HSE06 ΔSCF on r2SCAN+rVV10 geometries run on amorphous SiO₂ after drying, with 1.4 free OH/nm² and exposed, strained Si centers, Zr atom (bonded to 3 N and 5 C, and to O of the surface) of intact adsorbed ZrCp(NMe2)3, coverage 0.69 per nm² (remark: not checked against measurements; one small patch, and a learned potential made the glass; the surface is metastable, as it has a lower form; partly dissociated, with a bond stretched by over 18%; at best metastable, as a reacted form is lower; less sure for a transition metal in a compound) finished: Zr 3d5/2 chemical shift relative to Zr bonded to 3 N and 5 C in gaseous cyclopentadienyltris(dimethylamido)zirconium = 2.12 eV
r2SCAN ΔSCF on r2SCAN+rVV10 geometries run on bare Ge(100), with buckled dimers (p(2×2)), Zr atom (in C9H17N2Zr; bonded to 2 N and 5 C, and to Ge of the surface) of the adsorbed product of the step ZrCp(NMe2)3 → Zr(C5H5)(NMe2)2* + NMe2*, coverage 0.78 per nm² (remark: not checked against measurements; the product may have lower forms; less sure, as electrons probably drifted into a level that the hole pulls down; less sure for a transition metal in a compound) finished: Zr 3d5/2 chemical shift relative to Zr bonded to 3 N and 5 C in gaseous cyclopentadienyltris(dimethylamido)zirconium = 0.10 eV, final-state (screening) part of the Zr 3d5/2 shift (relative to Zr bonded to 3 N and 5 C in gaseous ZrCp(NMe2)3) = -2.05 eV
r2SCAN ΔSCF on r2SCAN+rVV10 geometries run on Si(111), with one OH on each top Si atom, Zr atom (in Cl3Zr; bonded to 3 Cl, and to 3 O of the surface) of reacted ZrCl4 (split into Cl3Zr (on O) and Cl (with no bond to the surface)), coverage 0.87 per nm² (remark: not checked against measurements; an idealized termination; other products may be lower; less sure, as electrons probably drifted into a level that the hole pulls down; less sure for a transition metal in a compound) finished: Zr 3d5/2 XPS peak shift in binding energy, referenced to Zr with 4 bonded Cl neighbours in ZrCl₄ vapour = -2.36 eV, final-state contribution to the Zr 3d5/2 core-level shift relative to Zr bonded to 4 Cl in gas-phase ZrCl₄ = -1.55 eV
r2SCAN ΔSCF on r2SCAN+rVV10 geometries run on bare monoclinic ZrO2(-111), surface Zr atom (bonded to 6 O, and to C of the adsorbate; 1.3 Å below the adsorbate-free surface's top heavy atom; one of 3 alike) beside intact adsorbed MgCp2, coverage 0.75 per nm² (remark: its lab check passed, but had no case like this; partly dissociated, with a bond stretched by over 18%; less sure for a transition metal in a compound) finished: Zr 3d5/2 chemical shift referenced to the substrate's own Zr 3d5/2 line = 0.00 eV, initial-state contribution to the Zr 3d5/2 core-level shift relative to the substrate peak = 0.11 eV, Zr 3d5/2 final-state shift vs. the substrate line = -0.11 eV
r2SCAN ΔSCF on r2SCAN+rVV10 geometries run on distorted, bare (100) slab of cubic TaN, Zr atom (bonded to 3 N and 5 C, and to N of the surface) of intact adsorbed ZrCp(NMe2)3, coverage 0.65 per nm² (remark: not checked against measurements; the thin slab distorts; the surface is metastable, as it has a lower form; the slab is probably too thin, so it may be 0.4 eV off; less sure for a transition metal in a compound) finished: core-level Zr 3d5/2 binding-energy shift (relative to Zr bonded to 3 N and 5 C in gaseous ZrCp(NMe2)3, after adding the adsorbate-free surface's work function) = -1.64 eV, initial-state part of the Zr 3d5/2 shift (relative to Zr bonded to 3 N and 5 C in gaseous ZrCp(NMe2)3, after adding the adsorbate-free surface's work function) = 1.63 eV, final-state (screening) part of the Zr 3d5/2 shift (relative to Zr bonded to 3 N and 5 C in gaseous ZrCp(NMe2)3, after adding the adsorbate-free surface's work function) = -3.27 eV
r2SCAN ΔSCF on r2SCAN+rVV10 geometries run on amorphous InGaZnO₄ surface at a coverage of 6.9 OH per nm², Zr atom (in Cl2Zr; bonded to 2 Cl, and to 3 O of the surface) of the adsorbed product of the step O-H* + O-ZrCl3* → (O)2ZrCl2* + HCl (earlier: ZrCl4 binds at O-H and loses Cl as HCl), coverage 0.86 per nm² (remark: not checked against measurements; one small patch, and a learned potential made the glass; the surface is metastable, as it has a lower form; the product may have lower forms; less sure for a transition metal in a compound) finished: Zr 3d5/2 XPS peak shift in binding energy, referenced to Zr with 4 bonded Cl neighbours in ZrCl₄ vapour = -3.47 eV, initial-state contribution to the Zr 3d5/2 core-level shift relative to Zr bonded to 4 Cl in gas-phase ZrCl₄ = -2.51 eV, final-state contribution to the Zr 3d5/2 core-level shift relative to Zr bonded to 4 Cl in gas-phase ZrCl₄ = -0.96 eV